{"formula": "interstitial Hf in amorphous TiN", "case": "initially placed in the largest voids and relaxed, averaged over sites", "xc": "r²SCAN", "remark": "this method missed its lab check; a learned potential made the glass; an estimate, as the glass settled further at some sites; single hops understate the barrier to diffusion", "E_sol at the TS of the minimum-barrier hop (vs. bulk Hf) [eV]": 0.70}